DFT results

When the (112) surface of BaLa2Ir2H12Te (C2/m) is calculated with DFT-r2SCAN, the surface energy is 0.52 J/m2.
When Sr7GdAg8SiO32As7 (Cm) is calculated with DFT-r2SCAN, the crystallographic density D_x is 5.47 g/cm³, the energy above the convex hull of competing phases is 48 meV per atom and the cohesive energy is 4.69 eV atom⁻¹.
We ran DFT-r2SCAN on V3Al3O8 (R-3m) (remark: the magnetic order is undecided) and found that its maximum local magnetic moment is 1.93 Bohr magnetons, its magnetic polarization J is 0.00 T, its absolute value of the spin polarization at E_F is 0.00 % and its min(E_non-FM) − E_FM is -196.5 meV per magnetic atom.
When VZr2CrN4 (P6_3/mmc) is calculated with DFT-r2SCAN, the crystallographic density D_x is 6.73 g/cm³, the energy above the convex hull of competing phases is 191 meV per atom, the cohesive energy is 6.18 eV atom⁻¹ and the N(E_F) is 0.28 per eV per atom.